DFT results

We ran r2SCAN on an In atom (bonded to 6 O; 3.33 Å from the defect) at interstitial H (charge -1; as a hydroxyl; nearest metals Zn at 2.7 Å, In at 2.7 Å, In at 2.8 Å, Zn at 2.8 Å and In at 3.0 Å) in amorphous In-Zn mixed oxide with a molar In-to-Zn ratio of 1:1 (remark: such values missed their lab check, which had only other elements; a learned potential made the glass; it may ionize in a larger cell; metals trap two of the electrons, and in HSE06 such forms are almost never as stable as charge +1; includes a lasting rearrangement of the glass) and found that its nuclear quadrupole interaction constant C_Q(¹¹⁵In) is 254 MHz and its quadrupolar asymmetry is 0.75.

We ran HSE06 (relaxed in HSE06) on H at an interstitial site in amorphous InGaZnO4 formed by cooling at 3 K/ps (remark: a learned potential made the glass; not checked against measurements; in r2SCAN it would probably ionise first at some sites) and found that its site-to-site variation (standard deviation) of the lowest single-step migration energy, H moving among metals at charge -1 is 0.36 eV.

We ran harmonic transition-state theory on r2SCAN+rVV10//rev-vdW-DF2 on the reaction CNH* → CN* + H* on Al/Ni-terminated NiAl(110) precovered with 6.4 CN per nm² (0.94 nm² cell) (remark: the same calculation in rev-vdW-DF2 missed its lab check on clean surfaces' barriers; the layer rearranges into a higher form than its reference, and a lower one may exist) and found that its log10 of the forward rate coefficient in s⁻¹ at 200 °C is -2.8, its log10 of the forward rate coefficient in s⁻¹ at 300 °C is -0.1, its log10 of the forward rate coefficient in s⁻¹ at 400 °C is 1.8 and its common logarithm of the rate constant of the back reaction in s⁻¹ per site, at 300 °C and unit coverages is 2.6.

We ran PBE0-D3(BJ) on the gas-phase reaction GeMe(OH)3 → GeMe(OH)2 + OH (remark: not checked against measurements) and found that its ΔH_diss(298 K) of the bond is 430.3 kJ/mol and its ΔrS(298 K, 1 bar) is 166 J/(mol K).

We ran PBEsol on Sn-alloyed BaTiO3 perovskite with 2 Sn on the Ti sublattice per 8 formula units (one quasi-random cell, stress-free, space group Cm, pseudocubic axes a ≤ b ≤ c) (remark: not checked against measurements) and found that its unit-cell dimension a is 4.008 Å, its b is 4.008 Å, its unit cell parameter c is 4.067 Å, its formula-unit volume is 65.35 Å³, its avg. ∠M–X–M (X = anion linking MX₆ octahedra) is 173.7 ° and its maximum lattice angle deviation from 90° is 0.1 °.

When HfCp(NMe2)3 adsorbed on fluorinated monoclinic HfO2(001), with 7.6 bridging F per nm² (coverage 0.95 per nm², intact) is calculated with rev-vdW-DF2//r2SCAN+rVV10 (remark: not checked against measurements; one of several forms of this termination; the surface is metastable, as it has a lower form), the E_ads (negative for stable adsorption) is -1.64 eV.

We ran PW6B95-D3(BJ)//ωB97X-D3(BJ) on the gas-phase reaction Hf(CH3O)3Cp + SiH(NH2)3 → HfH(CH3O)2Cp + Si(NH2)3(OCH3) (second reactant: a molecular model of a hydride on nitride; surface modeled: silicon nitride) (remark: not checked against measurements; the saddle lies below the separated products; another of the model's groups binds in the highest saddle, which may lie too low) and found that its activation enthalpy ΔH‡ at 298 K for the singlet pathway from isolated reactants is -14.8 kJ/mol.

We ran r2SCAN on a Zn atom (bonded to 5 O at 1.96 to 2.11 Å) in amorphous oxide with a metal composition of In:Ga:Zn = 2:2:1 (defect-free, quenched sample 3) (remark: such values missed their lab check; a learned potential made the glass) and found that its ⁶⁷Zn quadrupolar coupling constant C_Q is 30.1 MHz and its quadrupolar asymmetry is 0.14.